crystal & case & functional & remark & result \\
\hline
amorphous GaZnO_x (Ga/Zn = 1/5) & O atom (neighbours Zn at 1.83 Å (which has 4 O), Zn at 1.86 Å (4 O), Zn at 1.91 Å (4 O); 2.74 Å from the defect) at an O vacancy (charge +2; the missing O was bonded to 1 Ga and 2 Zn; nearest metals Ga at 2.4 Å, Zn at 2.7 Å, Zn at 2.7 Å, Zn at 2.7 Å and Zn at 2.8 Å), spectrum broadened by 1 eV, photon energies calibrated using the experimental ZnO peak & LAK with a full core hole on r²SCAN geometries & such values missed their lab check; a learned potential made the glass & O K-edge absorption onset at a cross section of 0.25 Mb 531.52 eV; center of gravity of the O K-edge absorption from 528 to 548 eV 538.67 eV; energy position of peak 1 of 2 in the O K-edge X-ray absorption near-edge structure 536.4 eV; O K-edge absorption peak energy (2nd of 2 peaks) 546.5 eV \\
amorphous In-Ga oxide (In:Ga = 1:5) & O atom (neighbours Ga at 1.85 Å (which has 5 O), Ga at 1.87 Å (4 O), Ga at 1.98 Å (5 O)), defect-free, quenched sample 5, 1 eV broadening, energy scale calibrated to ZnO's measured peak & LAK with a full core hole on r²SCAN geometries & such values missed their lab check; a learned potential made the glass & O K-edge absorption onset at a cross section of 0.25 Mb 532.55 eV; center of gravity of the O K-edge absorption from 528 to 548 eV 539.03 eV; energy position of peak 1 of 2 in the O K-edge X-ray absorption near-edge structure 534.8 eV; O K-edge absorption peak energy (2nd of 2 peaks) 539.5 eV \\
amorphous InGaO_x (In/Ga = 1/2) & O atom (of a hydroxyl; neighbours Ga at 1.88 Å (which has 4 O), Ga at 1.91 Å (5 O); H at 0.984 Å; 0.98 Å from the defect) at interstitial H (charge +1; as a hydroxyl; nearest metals Ga at 2.6 Å, Ga at 2.6 Å, Ga at 2.7 Å, Ga at 3.1 Å and In at 3.3 Å), spectrum broadened by 1 eV, photon energies calibrated using the experimental ZnO peak & r²SCAN with a full core hole & such values missed their lab check; a learned potential made the glass; includes a lasting rearrangement of the glass & O K-edge absorption onset at a cross section of 0.25 Mb 534.37 eV; center of gravity of the O K-edge absorption from 528 to 548 eV 539.72 eV; O K-edge XAS peak position (only peak) 538.2 eV \\
amorphous GaZnO_x (Ga/Zn = 1/1) & O atom (of a hydroxyl; neighbours Ga at 1.83 Å (which has 4 O), Ga at 1.92 Å (5 O); H at 1.013 Å; 1.01 Å from the defect) at interstitial H (charge +1; as a hydroxyl; nearest metals Zn at 2.5 Å, Ga at 2.5 Å, Ga at 2.5 Å, Ga at 2.6 Å and Zn at 2.8 Å), spectrum broadened by 1 eV, photon energies calibrated using the experimental ZnO peak & r²SCAN with a full core hole & such values missed their lab check; a learned potential made the glass; includes a lasting rearrangement of the glass & O K-edge absorption onset at a cross section of 0.25 Mb 533.93 eV; center of gravity of the O K-edge absorption from 528 to 548 eV 540.07 eV; energy position of peak 1 of 3 in the O K-edge X-ray absorption near-edge structure 535.4 eV; O K-edge absorption peak energy (2nd of 3 peaks) 539.2 eV; O K-edge XANES peak position (peak 3 of 3) 541.4 eV \\
amorphous In-Ga oxide (In:Ga = 1:1) & O atom (neighbours Ga at 1.84 Å (which has 4 O), In at 2.09 Å (5 O), Ga at 2.19 Å (5 O)), defect-free, quenched sample 8, 1 eV broadening, energy scale calibrated to ZnO's measured peak & r²SCAN with half a core hole & such values missed their lab check; a learned potential made the glass & O K-edge absorption onset at a cross section of 0.25 Mb 531.35 eV; center of gravity of the O K-edge absorption from 528 to 548 eV 538.88 eV; energy position of peak 1 of 4 in the O K-edge X-ray absorption near-edge structure 533.9 eV; O K-edge absorption peak energy (2nd of 4 peaks) 537.8 eV; O K-edge XANES peak position (peak 3 of 4) 540.5 eV; O K-edge XANES peak energy (peak 4 of 4) 546.5 eV \\
amorphous InZnO_x (In/Zn = 5/1) & O atom (neighbours In at 2.02 Å (which has 5 O), In at 2.09 Å (5 O), In at 2.10 Å (3 O); 2.88 Å from the defect) at an O vacancy (charge 0; the missing O was bonded to 1 In and 2 Zn; nearest metals In at 1.7 Å, Zn at 1.7 Å, Zn at 2.6 Å, In at 3.5 Å and In at 3.6 Å), spectrum broadened by 1 eV, photon energies calibrated using the experimental ZnO peak & LAK with a full core hole on r²SCAN geometries & such values missed their lab check; a learned potential made the glass & O K-edge absorption onset at a cross section of 0.25 Mb 531.14 eV; center of gravity of the O K-edge absorption from 528 to 548 eV 538.25 eV; energy position of peak 1 of 4 in the O K-edge X-ray absorption near-edge structure 533.9 eV; O K-edge absorption peak energy (2nd of 4 peaks) 537.9 eV; O K-edge XANES peak position (peak 3 of 4) 540.6 eV; O K-edge XANES peak energy (peak 4 of 4) 546.8 eV \\
amorphous 2:1:1 indium-gallium-zinc oxide & O atom (neighbours In at 2.12 Å (which has 5 O), In at 2.19 Å (6 O), In at 2.20 Å (6 O), In at 2.24 Å (6 O)), melt-quench model no. 8, without defects, 1 eV smearing, energy calibration from the experimental ZnO peak position & r²SCAN with a full core hole & such values missed their lab check; a learned potential made the glass & O K-edge absorption onset at a cross section of 0.25 Mb 531.99 eV; center of gravity of the O K-edge absorption from 528 to 548 eV 538.10 eV; energy position of peak 1 of 2 in the O K-edge X-ray absorption near-edge structure 533.5 eV; O K-edge absorption peak energy (2nd of 2 peaks) 537.5 eV \\
amorphous InGaZnO4 of low density (5.53 g/cm³) & O atom (neighbours Ga at 1.84 Å (which has 4 O), In at 2.07 Å (5 O), In at 2.15 Å (5 O)), defect-free, quenched sample 6, 1 eV broadening, energy scale calibrated to ZnO's measured peak & LAK with a full core hole on r²SCAN geometries & such values missed their lab check; a learned potential made the glass & O K-edge absorption onset at a cross section of 0.25 Mb 531.55 eV; center of gravity of the O K-edge absorption from 528 to 548 eV 538.53 eV; energy position of peak 1 of 3 in the O K-edge X-ray absorption near-edge structure 534.9 eV; O K-edge absorption peak energy (2nd of 3 peaks) 538.3 eV; O K-edge XANES peak position (peak 3 of 3) 546.9 eV \\
amorphous In-Ga-Zn oxide (In:Ga:Zn = 2:2:1) & O atom (neighbours Ga at 1.83 Å (which has 4 O), Ga at 1.84 Å (4 O), In at 2.27 Å (6 O)), defect-free, quenched sample 8, 1 eV broadening, energy scale calibrated to ZnO's measured peak & r²SCAN with a full core hole & such values missed their lab check; a learned potential made the glass & O K-edge absorption onset at a cross section of 0.25 Mb 532.07 eV; center of gravity of the O K-edge absorption from 528 to 548 eV 538.80 eV; energy position of peak 1 of 4 in the O K-edge X-ray absorption near-edge structure 534.0 eV; O K-edge absorption peak energy (2nd of 4 peaks) 536.2 eV; O K-edge XANES peak position (peak 3 of 4) 538.6 eV; O K-edge XANES peak energy (peak 4 of 4) 544.1 eV \\
amorphous 1:1:4 indium-gallium-zinc oxide & O atom (neighbours Ga at 1.82 Å (which has 4 O), Zn at 1.90 Å (3 O), Zn at 1.95 Å (4 O); 3.13 Å from the defect) at an O vacancy (charge 0; the missing O was bonded to 3 Zn; nearest metals Zn at 1.6 Å, Zn at 1.7 Å, Zn at 2.1 Å, Zn at 3.0 Å and Zn at 3.0 Å), spectrum broadened by 1 eV, photon energies calibrated using the experimental ZnO peak & LAK with a full core hole on r²SCAN geometries & such values missed their lab check; a learned potential made the glass & O K-edge absorption onset at a cross section of 0.25 Mb 531.66 eV; center of gravity of the O K-edge absorption from 528 to 548 eV 538.63 eV; energy position of peak 1 of 3 in the O K-edge X-ray absorption near-edge structure 536.6 eV; O K-edge absorption peak energy (2nd of 3 peaks) 539.9 eV; O K-edge XANES peak position (peak 3 of 3) 542.4 eV \\
amorphous In-Ga-Zn oxide (In:Ga:Zn = 3:2:1) & O atom (neighbours Ga at 1.84 Å (which has 4 O), Ga at 2.08 Å (6 O), In at 2.13 Å (4 O), In at 2.39 Å (6 O)), defect-free, quenched sample 5, 1 eV broadening, energy scale calibrated to ZnO's measured peak & r²SCAN with half a core hole & such values missed their lab check; a learned potential made the glass & O K-edge absorption onset at a cross section of 0.25 Mb 532.12 eV; center of gravity of the O K-edge absorption from 528 to 548 eV 538.71 eV; energy position of peak 1 of 3 in the O K-edge X-ray absorption near-edge structure 534.1 eV; O K-edge absorption peak energy (2nd of 3 peaks) 536.2 eV; O K-edge XANES peak position (peak 3 of 3) 538.4 eV \\
amorphous GaZnO_x (Ga/Zn = 1/2) & O atom (neighbours Ga at 1.81 Å (which has 4 O), Ga at 1.83 Å (4 O), Zn at 2.01 Å (4 O)), melt-quench model no. 3, without defects, 1 eV smearing, energy calibration from the experimental ZnO peak position & LAK with a full core hole on r²SCAN geometries & such values missed their lab check; a learned potential made the glass & O K-edge absorption onset at a cross section of 0.25 Mb 532.60 eV; center of gravity of the O K-edge absorption from 528 to 548 eV 538.61 eV; O K-edge XAS peak position (only peak) 535.0 eV \\
amorphous InZnO_x (In/Zn = 1/5) & O atom (neighbours Zn at 1.89 Å (which has 4 O), Zn at 1.91 Å (4 O), Zn at 1.93 Å (4 O)), melt-quench model no. 1, without defects, 1 eV smearing, energy calibration from the experimental ZnO peak position & r²SCAN with half a core hole & such values missed their lab check; a learned potential made the glass & O K-edge absorption onset at a cross section of 0.25 Mb 531.45 eV; center of gravity of the O K-edge absorption from 528 to 548 eV 538.70 eV; energy position of peak 1 of 2 in the O K-edge X-ray absorption near-edge structure 534.3 eV; O K-edge absorption peak energy (2nd of 2 peaks) 541.8 eV \\
amorphous 3:1:1 indium-gallium-zinc oxide & O atom (neighbours Ga at 1.92 Å (which has 5 O), In at 2.08 Å (4 O), Zn at 2.09 Å (5 O), In at 2.22 Å (6 O)), melt-quench model no. 8, without defects, 1 eV smearing, energy calibration from the experimental ZnO peak position & LAK with a full core hole on r²SCAN geometries & such values missed their lab check; a learned potential made the glass & O K-edge absorption onset at a cross section of 0.25 Mb 531.95 eV; center of gravity of the O K-edge absorption from 528 to 548 eV 538.43 eV; energy position of peak 1 of 3 in the O K-edge X-ray absorption near-edge structure 535.2 eV; O K-edge absorption peak energy (2nd of 3 peaks) 537.3 eV; O K-edge XANES peak position (peak 3 of 3) 542.3 eV \\
amorphous InGaO_x (In/Ga = 2/1) & O atom (neighbours Ga at 1.87 Å (which has 5 O), In at 2.19 Å (5 O), In at 2.19 Å (6 O)), melt-quench model no. 3, without defects, 1 eV smearing, energy calibration from the experimental ZnO peak position & r²SCAN with a full core hole & such values missed their lab check; a learned potential made the glass & O K-edge absorption onset at a cross section of 0.25 Mb 531.59 eV; center of gravity of the O K-edge absorption from 528 to 548 eV 538.22 eV; energy position of peak 1 of 3 in the O K-edge X-ray absorption near-edge structure 533.3 eV; O K-edge absorption peak energy (2nd of 3 peaks) 536.1 eV; O K-edge XANES peak position (peak 3 of 3) 537.4 eV \\
amorphous In-Ga-Zn oxide (In:Ga:Zn = 10:1:1) & O atom (neighbours In at 2.05 Å (which has 5 O), In at 2.07 Å (6 O), In at 2.12 Å (5 O)), defect-free, quenched sample 5, 1 eV broadening, energy scale calibrated to ZnO's measured peak & r²SCAN with a full core hole & such values missed their lab check; a learned potential made the glass & O K-edge absorption onset at a cross section of 0.25 Mb 531.66 eV; center of gravity of the O K-edge absorption from 528 to 548 eV 538.25 eV; energy position of peak 1 of 2 in the O K-edge X-ray absorption near-edge structure 533.5 eV; O K-edge absorption peak energy (2nd of 2 peaks) 539.8 eV \\
amorphous 1:3:6 indium-gallium-zinc oxide & O atom (neighbours Zn at 1.98 Å (which has 4 O), Zn at 2.03 Å (5 O), Zn at 2.05 Å (4 O), In at 2.18 Å (5 O)), melt-quench model no. 8, without defects, 1 eV smearing, energy calibration from the experimental ZnO peak position & r²SCAN with a full core hole & such values missed their lab check; a learned potential made the glass & O K-edge absorption onset at a cross section of 0.25 Mb 531.80 eV; center of gravity of the O K-edge absorption from 528 to 548 eV 538.43 eV; energy position of peak 1 of 2 in the O K-edge X-ray absorption near-edge structure 534.0 eV; O K-edge absorption peak energy (2nd of 2 peaks) 539.2 eV \\
amorphous Ga-Zn oxide (Ga:Zn = 2:1) & O atom (of a hydroxyl; neighbours Ga at 1.89 Å (which has 5 O), Zn at 1.95 Å (4 O); H at 0.968 Å; 0.97 Å from the defect) at interstitial H (charge +1; as a hydroxyl; nearest metals Zn at 2.4 Å, Ga at 2.4 Å, Ga at 2.6 Å, Zn at 2.6 Å and Ga at 2.8 Å), 1 eV broadening, energy scale calibrated to ZnO's measured peak & r²SCAN with half a core hole & such values missed their lab check; a learned potential made the glass; includes a lasting rearrangement of the glass & O K-edge absorption onset at a cross section of 0.25 Mb 534.30 eV; center of gravity of the O K-edge absorption from 528 to 548 eV 540.43 eV; energy position of peak 1 of 2 in the O K-edge X-ray absorption near-edge structure 539.0 eV; O K-edge absorption peak energy (2nd of 2 peaks) 542.8 eV \\
amorphous 2:1:2 indium-gallium-zinc oxide & O atom (neighbours Ga at 1.87 Å (which has 4 O), Zn at 2.04 Å (4 O), In at 2.14 Å (5 O), In at 2.38 Å (6 O)), melt-quench model no. 5, without defects, 1 eV smearing, energy calibration from the experimental ZnO peak position & r²SCAN with a full core hole & such values missed their lab check; a learned potential made the glass & O K-edge absorption onset at a cross section of 0.25 Mb 532.54 eV; center of gravity of the O K-edge absorption from 528 to 548 eV 538.37 eV; O K-edge XAS peak position (only peak) 534.9 eV \\
amorphous 2:1:3 indium-gallium-zinc oxide & O atom (neighbours Zn at 2.10 Å (which has 5 O), In at 2.20 Å (5 O), In at 2.27 Å (5 O), In at 2.33 Å (6 O); 2.66 Å from the defect) at an O vacancy (charge +2; the missing O was bonded to 2 In and 2 Zn; nearest metals Zn at 2.5 Å, Zn at 2.5 Å, In at 2.5 Å, In at 3.0 Å and Zn at 3.1 Å), spectrum broadened by 1 eV, photon energies calibrated using the experimental ZnO peak & r²SCAN with half a core hole & such values missed their lab check; a learned potential made the glass & O K-edge absorption onset at a cross section of 0.25 Mb 530.97 eV; center of gravity of the O K-edge absorption from 528 to 548 eV 537.89 eV; energy position of peak 1 of 3 in the O K-edge X-ray absorption near-edge structure 533.0 eV; O K-edge absorption peak energy (2nd of 3 peaks) 537.9 eV; O K-edge XANES peak position (peak 3 of 3) 546.4 eV \\
amorphous 4:2:3 indium-gallium-zinc oxide & O atom (neighbours Zn at 2.01 Å (which has 5 O), In at 2.15 Å (5 O), In at 2.22 Å (6 O), In at 2.24 Å (5 O)), melt-quench model no. 5, without defects, 1 eV smearing, energy calibration from the experimental ZnO peak position & r²SCAN with a full core hole & such values missed their lab check; a learned potential made the glass & O K-edge absorption onset at a cross section of 0.25 Mb 531.66 eV; center of gravity of the O K-edge absorption from 528 to 548 eV 538.40 eV; energy position of peak 1 of 3 in the O K-edge X-ray absorption near-edge structure 533.2 eV; O K-edge absorption peak energy (2nd of 3 peaks) 539.4 eV; O K-edge XANES peak position (peak 3 of 3) 542.2 eV \\
amorphous 1:4:1 indium-gallium-zinc oxide & O atom (neighbours Ga at 1.78 Å (which has 4 O), Zn at 1.91 Å (5 O), Zn at 2.02 Å (5 O)), melt-quench model no. 5, without defects, 1 eV smearing, energy calibration from the experimental ZnO peak position & r²SCAN with half a core hole & such values missed their lab check; a learned potential made the glass & O K-edge absorption onset at a cross section of 0.25 Mb 532.25 eV; center of gravity of the O K-edge absorption from 528 to 548 eV 539.16 eV; energy position of peak 1 of 4 in the O K-edge X-ray absorption near-edge structure 535.5 eV; O K-edge absorption peak energy (2nd of 4 peaks) 540.8 eV; O K-edge XANES peak position (peak 3 of 4) 544.0 eV; O K-edge XANES peak energy (peak 4 of 4) 546.9 eV \\
amorphous InZnO_x (In/Zn = 1/2) & O atom (of a hydroxyl; neighbours Zn at 2.05 Å (which has 4 O), Zn at 2.12 Å (4 O), In at 2.25 Å (6 O); H at 0.971 Å; 0.97 Å from the defect) at interstitial H (charge +1; as a hydroxyl; nearest metals Zn at 2.4 Å, Zn at 2.5 Å, In at 2.7 Å, In at 2.7 Å and Zn at 3.0 Å), spectrum broadened by 1 eV, photon energies calibrated using the experimental ZnO peak & LAK with a full core hole on r²SCAN geometries & such values missed their lab check; a learned potential made the glass & O K-edge absorption onset at a cross section of 0.25 Mb 533.70 eV; center of gravity of the O K-edge absorption from 528 to 548 eV 539.14 eV; energy position of peak 1 of 3 in the O K-edge X-ray absorption near-edge structure 536.3 eV; O K-edge absorption peak energy (2nd of 3 peaks) 539.9 eV; O K-edge XANES peak position (peak 3 of 3) 543.8 eV \\
amorphous In-Ga oxide (In:Ga = 3:1) & O atom (neighbours Ga at 1.91 Å (which has 4 O), Ga at 2.06 Å (5 O), In at 2.24 Å (6 O), In at 2.30 Å (5 O); 2.44 Å from the defect) at an O vacancy (charge 0; the missing O was bonded to 2 In and 1 Ga; nearest metals In at 1.9 Å, In at 2.1 Å, Ga at 2.1 Å, In at 3.4 Å and In at 3.5 Å), 1 eV broadening, energy scale calibrated to ZnO's measured peak & LAK with a full core hole on r²SCAN geometries & such values missed their lab check; a learned potential made the glass; it may ionize in a larger cell & O K-edge absorption onset at a cross section of 0.25 Mb 531.40 eV; center of gravity of the O K-edge absorption from 528 to 548 eV 538.46 eV; energy position of peak 1 of 5 in the O K-edge X-ray absorption near-edge structure 533.3 eV; O K-edge absorption peak energy (2nd of 5 peaks) 536.3 eV; O K-edge XANES peak position (peak 3 of 5) 539.5 eV; O K-edge XANES peak energy (peak 4 of 5) 542.2 eV \\
amorphous GaZnO_x (Ga/Zn = 5/1) & O atom (neighbours Ga at 1.91 Å (which has 5 O), Zn at 1.92 Å (5 O), Ga at 2.07 Å (5 O), Zn at 2.13 Å (5 O); 3.68 Å from the defect) at an O vacancy (charge 0; the missing O was bonded to 3 Ga; nearest metals Ga at 1.6 Å, Ga at 1.7 Å, Ga at 2.1 Å, Zn at 2.8 Å and Ga at 3.0 Å), spectrum broadened by 1 eV, photon energies calibrated using the experimental ZnO peak & r²SCAN with half a core hole & such values missed their lab check; a learned potential made the glass & O K-edge absorption onset at a cross section of 0.25 Mb 531.78 eV; center of gravity of the O K-edge absorption from 528 to 548 eV 539.52 eV; energy position of peak 1 of 2 in the O K-edge X-ray absorption near-edge structure 536.0 eV; O K-edge absorption peak energy (2nd of 2 peaks) 541.7 eV \\
amorphous InZnO_x (In/Zn = 1/3) & O atom (neighbours Zn at 1.95 Å (which has 4 O), Zn at 2.12 Å (4 O), In at 2.19 Å (5 O), In at 2.35 Å (6 O); 2.2 Å from the defect) at an O vacancy (charge +2; the missing O was bonded to 1 In and 4 Zn; nearest metals Zn at 2.0 Å, Zn at 2.1 Å, Zn at 2.3 Å, In at 2.4 Å and Zn at 3.0 Å), spectrum broadened by 1 eV, photon energies calibrated using the experimental ZnO peak & r²SCAN with half a core hole & such values missed their lab check; a learned potential made the glass; includes a lasting rearrangement of the glass & O K-edge absorption onset at a cross section of 0.25 Mb 531.36 eV; center of gravity of the O K-edge absorption from 528 to 548 eV 538.21 eV; energy position of peak 1 of 2 in the O K-edge X-ray absorption near-edge structure 533.6 eV; O K-edge absorption peak energy (2nd of 2 peaks) 536.2 eV \\
amorphous 2:3:1 indium-gallium-zinc oxide & O atom (neighbours Ga at 1.86 Å (which has 4 O), In at 2.12 Å (6 O), In at 2.30 Å (6 O), Zn at 2.39 Å (5 O)), melt-quench model no. 4, without defects, 1 eV smearing, energy calibration from the experimental ZnO peak position & LAK with a full core hole on r²SCAN geometries & such values missed their lab check; a learned potential made the glass & O K-edge absorption onset at a cross section of 0.25 Mb 531.98 eV; center of gravity of the O K-edge absorption from 528 to 548 eV 538.32 eV; energy position of peak 1 of 4 in the O K-edge X-ray absorption near-edge structure 533.3 eV; O K-edge absorption peak energy (2nd of 4 peaks) 535.4 eV; O K-edge XANES peak position (peak 3 of 4) 538.0 eV; O K-edge XANES peak energy (peak 4 of 4) 543.8 eV \\
amorphous 1:1:2 indium-gallium-zinc oxide & O atom (neighbours Zn at 1.90 Å (which has 4 O), Zn at 1.92 Å (4 O), Zn at 1.97 Å (4 O), Zn at 2.05 Å (4 O)), melt-quench model no. 5, without defects, 1 eV smearing, energy calibration from the experimental ZnO peak position & LAK with a full core hole on r²SCAN geometries & such values missed their lab check; a learned potential made the glass & O K-edge absorption onset at a cross section of 0.25 Mb 532.19 eV; center of gravity of the O K-edge absorption from 528 to 548 eV 538.79 eV; energy position of peak 1 of 3 in the O K-edge X-ray absorption near-edge structure 534.4 eV; O K-edge absorption peak energy (2nd of 3 peaks) 536.3 eV; O K-edge XANES peak position (peak 3 of 3) 545.4 eV \\
amorphous In-Ga-Zn oxide (In:Ga:Zn = 1:2:1) & mean spectrum of 8 random O atoms, defect-free, quenched sample 5, 1 eV broadening, energy scale calibrated to ZnO's measured peak & r²SCAN with half a core hole & such values missed their lab check; a learned potential made the glass & O K-edge absorption onset at a cross section of 0.25 Mb 532.30 eV; center of gravity of the O K-edge absorption from 528 to 548 eV 539.12 eV; O K-edge XAS peak position (only peak) 537.7 eV \\